First-principles data

r²SCAN gives tetragonal Cu<sub>2</sub>AgPSe<sub>4</sub> (space group I-42m, No. 121) a field gradient Vzz (Ag) of 8.41 ×10²¹ V/m², a field gradient's asymmetry (Ag) of 0.00, a field gradient Vzz (Cu) of -0.49 ×10²¹ V/m², a field gradient's asymmetry (Cu) of 0.00, a quadrupole coupling size (Cu) of 2.59 MHz and a highest NQR line (Cu) of 1.30 MHz.
r²SCAN predicts that AcIrAsO (space group P4/nmm) has a resistivity times mean free path along worst axis of 338 ×10⁻¹⁶ Ω m².
r²SCAN gives orthorhombic EuLiAs (space group Pnma, No. 62) an elastic constant (C11) of 83.8 GPa, an elastic constant (C12) of 22.7 GPa, an elastic constant (C13) of 25.0 GPa, an elastic constant (C22) of 100 GPa, an elastic constant (C23) of 35.7 GPa and an elastic constant (C33) of 52.3 GPa.
r²SCAN predicts that Cs2PO3F (space group Pnma) has a formation energy of -2.61 eV/atom.